Calculations on the Mo-Pt-Cu compound MoPt5Cu4 (space group P4/mmm, tetragonal) (+2% equibiaxial strain in (001), other strain components zero) with SevenNet-0 (machine-learned potential) yield a strain-induced change in total energy of 16.33 meV atom⁻¹ and an average of the two in-plane principal stresses (tension taken as positive) of 8.674 GPa.

With PET-OMAD-S (machine-learned potential), we obtain for LaY2ScP4 (lanthanum yttrium scandium phosphide) (space group Imma, orthorhombic) (-0.75% (001) biaxial strain) a strain-induced change in total energy of 1.190 meV atom⁻¹ and an average of the two in-plane principal stresses (tension taken as positive) of -1.161 GPa.

With PET-MAD-S 1.6 (machine-learned potential), we obtain for BaTi2O5 (space group Pnma) (-0.8% uniaxial strain along [010]) a strain-induced change in total energy of 0.380 meV atom⁻¹ and a σ_uniaxial (tensile > 0) of -1.123 GPa.

Calculations on Pb3CdSe4 (lead cadmium selenide) (space group P4/mmm, tetragonal) (-2% (100) biaxial strain) with MACE-MPA-0 (machine-learned potential) yield a strain-induced change in total energy of 5.876 meV atom⁻¹ and an average of the two in-plane principal stresses (tension taken as positive) of -1.677 GPa.

With PET-MAD-S 1.6 (machine-learned potential), we obtain for tetragonal YNbO4 (space group I41/a) (+2% biaxial strain in the (001) plane) a strain-induced change in total energy of 9.406 meV atom⁻¹ and an average of the two in-plane principal stresses (tension taken as positive) of 5.846 GPa.

Calculations on Sn8Ge7Si (space group P3m1, trigonal) (+1% (11-20) biaxial strain) with PET-OMat-S (machine-learned potential) yield a strain-induced change in total energy of 1.673 meV atom⁻¹ and an average of the two in-plane principal stresses (tension taken as positive) of 0.889 GPa.

Calculations on In6AlSb7 (indium aluminum antimonide) (space group R3m, rhombohedral) (-1.5% uniaxial strain parallel to [1-100]) with PBEsol yield a strain-induced change in total energy of 1.366 meV atom⁻¹ and a σ_uniaxial (tensile > 0) of -0.862 GPa.

With EAM (force field), we obtain for W (space group Im-3m) (-2.25% uniaxial strain along [111], other dimensions held) a strain-induced change in total energy of 17.93 meV atom⁻¹ and a σ_uniaxial (tensile > 0) of -22.51 GPa.

Calculations on HfTi2VO8 (hafnium titanium vanadium oxide) (space group C222, orthorhombic) (+1.6% (100) biaxial strain) with PET-OMat-S (machine-learned potential) yield a strain-induced change in total energy of 4.022 meV atom⁻¹ and an average of the two in-plane principal stresses (tension taken as positive) of 3.193 GPa.

With r2SCAN, we obtain for tetragonal AgGaS2 (+1% uniaxial strain parallel to [100]) a strain-induced change in total energy of 0.253 meV atom⁻¹ and a σ_uniaxial (tensile > 0) of 0.392 GPa.

With PBEsol, we obtain for PdSn4 (space group Ccce) (+1% uniaxial strain along [100]) a strain-induced change in total energy of 0.736 meV atom⁻¹ and a σ_uniaxial (tensile > 0) of 0.941 GPa.

With PET-OMAD-S (machine-learned potential), we obtain for HgZn4S2Te3 (space group R3m, rhombohedral) (-1% (0001) biaxial strain) a strain-induced change in total energy of 1.575 meV atom⁻¹ and an average of the two in-plane principal stresses (tension taken as positive) of -0.987 GPa.

Calculations on the Ta-Ru-Co compound Ta4RuCo7 (space group P2/m, monoclinic) (+1.2% (001) biaxial strain) with SevenNet-0 (machine-learned potential) yield a strain-induced change in total energy of 2.136 meV atom⁻¹ and an average of the two in-plane principal stresses (tension taken as positive) of 2.141 GPa.

With r2SCAN, we obtain for Hg4ZnSe4Te (space group Imm2, orthorhombic) (+2% equibiaxial strain in (001), other strain components zero) a strain-induced change in total energy of 7.231 meV atom⁻¹ and an average of the two in-plane principal stresses (tension taken as positive) of 1.927 GPa.

With SevenNet-0 (machine-learned potential), we obtain for TaP (space group Cmcm) (+2% biaxial strain in the (001) plane) (remark: doubtful: it relaxed to a cell whose proportions differ from the given one's by over 8%) a strain-induced change in total energy of 6.275 meV atom⁻¹ and an average of the two in-plane principal stresses (tension taken as positive) of 2.868 GPa.

With PET-MAD-S 1.6 (machine-learned potential), we obtain for the Pt-Co-Al compound PtCo3Al4 (space group P4/mmm, tetragonal) (uniaxial ε_[110] = +1.5%, ε_⊥ = 0) a strain-induced change in total energy of 2.522 meV atom⁻¹ and a σ_uniaxial (tensile > 0) of 4.385 GPa.

Calculations on Tl-2212 (Ba2CaCu2Tl2O8) (+1.6% uniaxial strain parallel to [100]) with PET-MAD-S 1.6 (machine-learned potential) yield a strain-induced change in total energy of 1.500 meV atom⁻¹ and a σ_uniaxial (tensile > 0) of 2.008 GPa.

With PET-MAD-S 1.6+D3(BJ) (machine-learned potential), we obtain for BaLa2Nb2O9 (barium lanthanum niobium oxide) (space group I4/mmm, tetragonal) (+1% uniaxial strain parallel to [100]) a strain-induced change in total energy of 0.985 meV atom⁻¹ and a σ_uniaxial (tensile > 0) of 2.269 GPa.

Calculations on Ga3B3As4Bi2 (space group P3m1, trigonal) (+1.5% uniaxial strain parallel to [11-20]) with PET-OMAD-S (machine-learned potential) yield a strain-induced change in total energy of 1.560 meV atom⁻¹ and a σ_uniaxial (tensile > 0) of 1.622 GPa.

Calculations on RbScGaF7 (rubidium scandium gallium fluoride) (space group Amm2, orthorhombic) (-2.4% uniaxial strain parallel to [001]) with r2SCAN yield a strain-induced change in total energy of 2.816 meV atom⁻¹ and a σ_uniaxial (tensile > 0) of -2.432 GPa.

With PET-OMAD-S (machine-learned potential), we obtain for Hf3NbCN2 (space group Imm2, orthorhombic) (+1% uniaxial strain parallel to [001]) a strain-induced change in total energy of 1.442 meV atom⁻¹ and a σ_uniaxial (tensile > 0) of 3.456 GPa.

Calculations on PdTeI2 (space group P21/m) (+2.25% shear strain between [100] and [010]) with LDA yield a strain-induced change in total energy of 0.922 meV atom⁻¹ and a shear stress σ_s of 0.453 GPa.

With BLYP, we obtain for the Ru-In compound RuIn3 (space group P4_2/mnm, tetragonal) (+1.5% (110) biaxial strain) a strain-induced change in total energy of 4.329 meV atom⁻¹ and an average of the two in-plane principal stresses (tension taken as positive) of 1.797 GPa.

With MEAM (force field), we obtain for Mn3Ni5 (space group Cmmm) (+2% uniaxial strain along [010], other dimensions held) (remark: doubtful: it relaxed to a cell whose proportions differ from the given one's by over 8%) a strain-induced change in total energy of 3.068 meV atom⁻¹ and a σ_uniaxial (tensile > 0) of 4.225 GPa.